1. added Co atom in a-As2Se3, charge state +3, averaged over the lowest-energy site in each cell: r2SCAN meta-GGA (remark: this method missed its lab check; a learned potential made the glass; charge or spin leaves the guest in some cells; the guest binds to a flaw of the glass in some cells) distance from Co to its nearest atom 2.35 Å
2. Nb(CH3)3Cl2(a) → Nb(CH3)2Cl2(a) + CH3(a) on Si-terminated NbSi2(10-12) with 3.3 adsorbed N(CH3)2 per nm², slab cell with a surface area of 1.53 nm²: harmonic transition-state theory on rev-vdW-DF2 (remark: this method missed its lab check on clean surfaces' barriers; the layer rearranges into a higher form than its reference, and a lower one may exist; the search may have missed a lower arrangement of the layer; may be too fast, as any rise to the separated fragments isn't counted) log10 of the forward rate constant in s⁻¹ (200 °C) 10.8, log10 of the forward rate constant in s⁻¹ (300 °C) 11.3, log10 of the forward rate constant in s⁻¹ (400 °C) 11.6, log10 of the reaction probability per collision from the gas (300 °C, if the layer doesn't block it) -3.6
3. clean Si(001)-(2×1) with its surface layer replaced by As, neutral Ga atom on Si's site, in-plane supercell area 2.36 nm²: HSE06-D3(BJ)//r2SCAN+rVV10 (remark: r2SCAN+rVV10 missed its lab check; its electronic state is in doubt) segregation energy from the ninth atomic layer to the second atomic layer (negative if favourable) -0.63 eV, segregation energy from the ninth atomic layer to the third atomic layer (between the dimer rows) (negative if favourable) -0.26 eV, segregation energy from the ninth atomic layer to the fourth atomic layer (between the dimer rows) (negative if favourable) -0.11 eV, segregation energy from the ninth atomic layer to the fourth atomic layer (under a dimer row) (negative if favourable) 0.10 eV, segregation energy from the ninth atomic layer to the sixth atomic layer (negative if favourable) -0.03 eV
4. gas-phase silylation Ni(dmap)2 + SiH2Cl2 → Ni(SiHCl2)(dmap) + Hdmap, Hdmap: 1-dimethylamino-2-propanol, dmap: 1-dimethylamino-2-propoxide: ωB97M-V//ωB97X-D3(BJ) (ωB97X-V for some structures) (remark: not checked against measurements) transition-state enthalpy at 298 K (relative to the separated reactants, triplet path, step 1 of 2) 40.8 kJ/mol
5. N2H4* → NH2NH* + H* step on Mo(110) with a PhCH3 precoverage of 1.1 nm⁻², slab cell with a surface area of 1.75 nm²: harmonic transition-state theory on rev-vdW-DF2 (remark: this method missed its lab check on clean surfaces' barriers) log10 of the forward rate constant in s⁻¹ (200 °C) 9.1, log10 of the forward rate constant in s⁻¹ (300 °C) 9.8, log10 of the forward rate constant in s⁻¹ (400 °C) 10.3, log10 of the backward rate constant in s⁻¹ (300 °C, per site at unit coverages) -2.7
6. pristine Pd(111), ordered monolayer of the phosphonic acid C4H11O3P (R-PO(OH)2 → RPO3H* + ½ H2, R = butyl), surface density 4.36 molecules per nm², 2 in each cell: optB88-vdW on rev-vdW-DF2 geometries (remark: this kind of calculation missed its lab check; r2SCAN+rVV10's magnetism here may be an artefact; such changes were mostly too negative; noisy by about 0.05 eV) change in work function on coating -1.18 eV
7. non-crystalline In–Ga–Zn oxide with [In]:[Ga]:[Zn] = 1:3:6, O atom (bonded to 2 Ga and 1 Zn at 1.83 to 1.93 Å), sample 5, generated by quenching, no defect introduced: LAK on r2SCAN geometries (remark: such values missed their lab check; a learned potential made the glass) quadrupole coupling C_Q of ¹⁷O 4.43 MHz
8. amorphous Ga2O3, Ga atom (neighbours O at 1.82, 1.84, 1.87 and 1.87 Å; nearest metal Ga at 3.09 Å; 4.13 Å from the defect) at an O vacancy holding one H (charge 0; as H on metal; the missing O was bonded to 3 Ga; nearest metals Ga at 1.7 Å, Ga at 2.5 Å, Ga at 2.7 Å, Ga at 3.2 Å and Ga at 3.7 Å): r2SCAN meta-GGA (remark: a learned potential made the glass; this form is never the stable one in HSE06) net s spin on the atom (in its PAW sphere) 0.004 electrons, net p spin on the atom (in its PAW sphere) 0.003 electrons, net d spin on the atom (in its PAW sphere) 0.001 electrons
9. monoclinic HfO2 (P2_1/c), Fe_Hf, charge state -2, 4 unpaired electrons, free-carrier scattering neglected, defect concentration 1 × 10²⁰ cm⁻³: r2SCAN + T-matrix and Boltzmann transport (remark: this method missed its lab check on dopants that give free carriers; the defect's scattering is probably a little low; leaves out scattering by the defect's spin or reorientation; the host's anharmonic force constants fit less well than usual) mean phonon-defect scattering rate (1.5 THz) 4.1 ns⁻¹, mean phonon-defect scattering rate (2 THz) 14 ns⁻¹, mean phonon-defect scattering rate (3 THz) 47 ns⁻¹, mean phonon-defect scattering rate (4 THz) 58 ns⁻¹, mean phonon-defect scattering rate (6 THz) 54 ns⁻¹, mean phonon-defect scattering rate (8 THz) 89 ns⁻¹
10. 4H-SiC (P63mc), Mg on Si's site next to a vacancy of Si, on the quasi-cubic site of Si and the quasi-cubic site of Si, net spin 0 μB at charge 0 and 1 μB at charge -1, in a metastable form at charge 0: DD-r2SCAN (remark: the same atoms are lower as another defect; may be a broken-symmetry spin state; such values missed their lab check) relaxation energy (charge 0, from the geometry of charge -1) 0.33 eV, Huang Rhys factor (charge 0, from the geometry of charge -1) 5.5, effective phonon energy (charge 0, along the 0/-1 configuration coordinate) 51 meV, relaxation energy (charge -1, from the geometry of charge 0) 0.42 eV, Huang Rhys factor (charge -1, from the geometry of charge 0) 6.4, effective phonon energy (charge -1, along the 0/-1 configuration coordinate) 59 meV
11. amorphous gallium-zinc oxide (1:1 Ga:Zn), Zn atom (neighbours O at 1.96, 2.01, 2.02 and 2.03 Å; nearest metal Zn at 2.80 Å; 1.61 Å from the defect) at an O vacancy (charge +2; the missing O was bonded to 2 Ga and 1 Zn; nearest metals Zn at 1.6 Å, Ga at 2.2 Å, Ga at 2.6 Å, Zn at 3.2 Å and Ga at 3.3 Å): LAK ΔSCF on r2SCAN geometries (remark: not checked against measurements; a learned potential made the glass; includes a lasting rearrangement of the glass; without the cell's charged background, about 0.2 eV higher per unit of positive charge) core-level Zn 2p binding-energy shift (relative to its element's mean in the defect-free film) 0.75 eV
12. Pd_3/(2×1)-O/W(110) (θ_O = 0.5 ML, O at 3-fold hollow sites): r2SCAN+rVV10 (remark: this method missed its lab check; reactions weren't searched for, so a lower one may exist) energy of a form that breaks surface bonds, relative to the lowest intact form -0.29 eV
13. the gas-phase ligand exchange SiH2I2 + SiF4 → SiHFI2 + SiHF3: transition-state theory with Eckart tunneling on PBE0-D3(BJ)//ωB97X-D3(BJ) (remark: not checked against measurements) log10 of the rate constant in cm³ molecule⁻¹ s⁻¹ (100 °C, high-pressure limit) -37.7, log10 of the rate constant in cm³ molecule⁻¹ s⁻¹ (200 °C, high-pressure limit) -32.8, log10 of the rate constant in cm³ molecule⁻¹ s⁻¹ (300 °C, high-pressure limit) -29.6, log10 of the rate constant in cm³ molecule⁻¹ s⁻¹ (400 °C, high-pressure limit) -27.3
14. SiHCl3 adsorbed on (100)-oriented, Co/Si-terminated CoSi after prior adsorption of 8.5 Cl atoms per nm², slab cell with a surface area of 1.17 nm²: rev-vdW-DF2 (remark: this method missed its lab check on clean surfaces; the surface itself rearranges; a pose with a barely broken bond is lower; an adsorbed state may be short-lived; it may split as it lands; it binds differently on the clean surface) change in adsorption energy from the clean surface (positive if weaker) 0.84 eV
15. cassiterite (SnO2), F_O-N_O pair, 0 charge state, C_2v configuration: r2SCAN meta-GGA mean distance from N to 3 Sn neighbours (for the defect's N) 2.006 Å, bond length F-Sn (the shortest at the defect) 2.114 Å, net spin moment 0 μB
16. zinc-blende GaAs (F-43m), interstitial Ti, charge +1, spin 3/2, about Td symmetry, nucleus: Ga with 4 As at 2.45 to 2.46 Å, 4.71 Å from the atom with the most spin, mean of 12 alike: HSE06 hybrid DFT (remark: the isotropic part lacks core polarization) principal ⁶⁹Ga hyperfine value (smallest in size) 7.42 MHz, principal ⁶⁹Ga hyperfine value (middle in size) 7.62 MHz, principal ⁶⁹Ga hyperfine value (largest in size) 8.50 MHz
17. non-crystalline In–Ga–Zn oxide with [In]:[Ga]:[Zn] = 2:1:3, Zn atom (bonded to 5 O; 2.41 Å from the defect) at interstitial H (charge +1; as a hydroxyl; nearest metals Zn at 2.2 Å, Zn at 2.4 Å, Zn at 2.4 Å, Zn at 2.5 Å and Zn at 3.2 Å): r2SCAN meta-GGA (remark: such values missed their lab check; a learned potential made the glass; includes a lasting rearrangement of the glass) quadrupole coupling C_Q of ⁶⁷Zn -20.6 MHz, field-gradient asymmetry η 0.83
18. sapphire (Al2O3), Ca_Al-Zr_Al pair, charge +2, spin 1, about C1 symmetry, nucleus: Al with 6 O at 1.80 to 2.03 Å, 1.97 Å from the atom with the most spin, mean of 2 alike: r2SCAN on HSE06 geometries (remark: the isotropic part lacks core polarization) isotropic ²⁷Al hyperfine coupling a -6.97 MHz, axial ²⁷Al hyperfine coupling b (A∥ = a + 2b) -0.29 MHz
19. P vacancy point defect near the junction of GaAs(001) and In0.5Ga0.5P lattice-coherent with it in the plane, distance into In0.5Ga0.5P from interface 1: 6.3 Å, first coordination shell of 2 Ga and 2 In: HISS (remark: one site in one model; includes a wider rearrangement of the stack; the same calculation in HSE06 missed its lab check) transition level above valence band of GaAs (-1/-3) 1.52 eV
20. amorphous indium-zinc oxide (1:2 In:Zn), O atom (neighbours Zn at 1.95 Å (which has 4 O), Zn at 1.98 Å (4 O), In at 2.09 Å (5 O), In at 2.21 Å (5 O)), pristine, quenched model 3, 1 eV broadening, energies calibrated against the measured ZnO peak: r2SCAN with a full core hole (remark: not checked against measurements; a learned potential made the glass) peak cross-section of the O K-edge absorption (1st of 4 peaks) 0.75 Mb, peak cross-section of the O K-edge absorption (2nd of 4 peaks) 0.84 Mb, peak cross-section of the O K-edge absorption (3rd of 4 peaks) 0.84 Mb, peak cross-section of the O K-edge absorption (4th of 4 peaks) 0.42 Mb
21. Ni(CO)4 adsorbed on Ni-terminated δ-Ni2Si(100) (axes b < a < c) precovered with 4.8 I per nm², 1.05 nm² cell: rev-vdW-DF2 (remark: the layer rearranges into a higher form than its reference, and a lower one may exist; it may split as it lands) net Bader charge on the adsorbate -0.66 e, work function change on adsorption 0.25 eV, highest harmonic wavenumber of the adsorbate 2072 cm-1
22. gaseous YCl2(OSiMe3), name: dichloro(trimethylsiloxo)yttrium: CCSD(T)//ωB97X-D3(BJ) (remark: not checked against measurements) vertical ionization energy 10.39 eV, adiabatic ionization energy 9.29 eV, vertical electron affinity 1.07 eV
23. Ni2Al3 (P-3m1), anti-site disordering, LRO parameter 0.50, ordered = 1, random = 0: DFT (PBEsol) (remark: the lattice partly rebuilt itself on relaxing; not fully relaxed) typical distance from Ni to the nearest Ni 2.51 Å, typical distance from Ni to the nearest Al 2.36 Å, typical distance from Al to the nearest Al 2.62 Å
24. gas-phase dissociative electron attachment e⁻ + Cu(acac)(NMe3) → Cu(NMe3)⁻ (as loosely held pieces) + acac, acac: acetylacetonato: r2SCAN-D4//ωB97X-D3(BJ) (remark: not checked against measurements) thermochemical threshold energy at 0 K 3.49 eV